First-principles data

| compound | system | functional | remark | activation barrier (from the adsorbed state) [eV] | transition-state energy (relative to the separated reactants) [eV] | reverse barrier (from the adsorbed products) [eV] | overall barrier (largest rise from any state to a later one, desorption included) [eV] |
|---|---|---|---|---|---|---|---|
| a-SiO2 slab carrying 1.4 free OH per nm² of surface | etch step (*O)3Si(OH) + HF(g) + H2O(g) → (*O)2SiF(OH) + *OH + H2O(g) (HF breaking the Si-O back bond, with H2O as the proton's relay), scission of the 1.66 Å bond at the Si with starting Si-O bonds of 1.62, 1.64, 1.64 and 1.66 Å, in-plane cell area 1.45 nm² | rev-vdW-DF2//r2SCAN+rVV10 | r2SCAN+rVV10 missed its lab check on barriers; a lower path may exist; one patch of a glass that a learned potential made; one site of one small amorphous model; the saddle covers only part of the step; the surface is metastable, as it has a lower form | 0.59 | -0.58 | 1.96 | 0.64 |